[r2SCAN] PtTeSe4, neutral point defect Pt_Se (next to 2 Pt and 1 Te) in a sheet, 36-atom cell (remark: doubtful): ionization potential = 5.17 eV